First-principles data

crystal & space group & system & method & greatest distance moved by any host atom [Å] \\
\hline
La$_{4}$SbP$_{2}$Se & P2/m & neutral O$_\text{i}$, 32-atom simulation cell & r2SCAN meta-GGA & 0.319 \\